Computed values

crystal  case  functional  remark  result
dried a-SiO2 with strained, exposed Si atoms and 1.4 free OH groups per nm²  O atom (in CO2; bonded to C, and to Si of the surface) of reacted CO2 (inserted into a surface Si-O bond), adsorbate coverage of 0.69 per nm²  HSE06 ΔSCF on r2SCAN+rVV10 geometries  its lab check passed, but had no case like this; one small patch, and a learned potential made the glass; the surface is metastable, as it has a lower form; other products may be lower  O 1s core-level binding energy (CLBE, from the surface's pre-adsorption vacuum level, aligned to one measured peak) 539.01 eV; O 1s CLS relative to the substrate component 0.85 eV
clean Mo(110)  O atom (in C5MoO5; bonded to C, and to 3 Mo of the surface) of the adsorbed product of the step Mo(CO)6 → Mo(CO)5* + CO*, adsorbate coverage of 0.89 per nm²  RPBE ΔSCF on r2SCAN+rVV10 geometries  its lab check passed, but had no case like this; the product may have lower forms  O 1s core-level binding energy (CLBE, Fermi-level reference, aligned to one measured peak) 531.77 eV
OH/H-terminated Si(100)-(2×1) (one of each per dimer, all OH on the same side of the dimer row)  surface O atom (bonded to 2 H; donating an H bond to F, donating an H bond to O; 1.0 Å above the adsorbate-free surface's top heavy atom) beside reacted XeF2 (split into Xe (with no bond to the surface) and 2 × F (on Si)), adsorbate coverage of 0.85 per nm²  HSE06 ΔSCF on r2SCAN+rVV10 geometries  its lab check passed, but had no case like this; other products may be lower  O 1s core-level binding energy (CLBE, from the surface's pre-adsorption vacuum level, aligned to one measured peak) 537.15 eV
4H-SiC(0001) surface whose top silicon atoms each carry one chemisorbed OH  surface O atom (bonded to H, and to O of the adsorbate; accepting an H bond from O, donating an H bond to O; 0.9 Å above the adsorbate-free surface's top heavy atom) beside reacted atomic O (turned into HO2 (with OH from the slab, on Si)), adsorbate coverage of 1.02 per nm²  r2SCAN ΔSCF on r2SCAN+rVV10 geometries  an idealized termination; other products may be lower; less sure, as electrons probably drifted into a level that the hole pulls down  O 1s core-level binding energy (CLBE, from the surface's pre-adsorption vacuum level, aligned to one measured peak) 538.01 eV
hydroxylated m-HfO2(-111) slab with 2.3 singly coordinated and 2.3 bridge-bonded OH groups per nm² of surface  surface O atom (bonded to 2 Hf, and to C of the adsorbate; 0.6 Å below the adsorbate-free surface's top heavy atom) beside intact adsorbed hexafluorobutadiene, adsorbate coverage of 0.76 per nm²  PBEsol ΔSCF on r2SCAN+rVV10 geometries  its lab check passed, but had no case like this; a bond of the surface opens  O 1s core-level binding energy (CLBE, from the surface's pre-adsorption vacuum level, aligned to one measured peak) 537.00 eV; O 1s CLS relative to the substrate component 1.65 eV
clean Ir(111)  O atom (in CO; bonded to C; one of 2 alike) of the adsorbed product of the step W(CO)5* → W(CO)4* + CO* (earlier: W(CO)6 dissociates at its bond to CO), adsorbate coverage of 0.98 per nm²  RPBE ΔSCF on r2SCAN+rVV10 geometries  its lab check passed, but had no case like this; the product may have lower forms  O 1s core-level binding energy (CLBE, Fermi-level reference, aligned to one measured peak) 532.05 eV
TiN(001)/m-HfO2(010)/TiN(001) stack  mean line of the regular O atoms 3 to 5.5 Å from the metal in the monoclinic HfO2(010) in a stack  PBEsol ΔSCF on r2SCAN geometries  one small model of the interface; the stack has a lower, rebuilt form; the oxide's binding energies are probably too high  O 1s core-electron binding energy (CEBE) from the Fermi level, with one-line calibration to experiment 531.31 eV
hydroxylated wurtzite ZnO(0001) surface with 5.6 OH per nm² in bridge sites  surface O atom (bonded to H and Zn, and to In of the adsorbate; donating an H bond to O; 0.5 Å above the adsorbate-free surface's top heavy atom) beside the adsorbed product of the step O-H* + InMe3 → O-InMe2* + CH4, adsorbate coverage of 0.92 per nm²  PBEsol ΔSCF on r2SCAN+rVV10 geometries  its lab check passed, but had no case like this; the slab has an unscreened polarization field; the slab's own field lowers the top's lines by roughly 0.2 eV against the substrate's; the product may have lower forms  O 1s core-level binding energy (CLBE, from the surface's pre-adsorption vacuum level, aligned to one measured peak) 534.12 eV; O 1s CLS relative to the substrate component 0.60 eV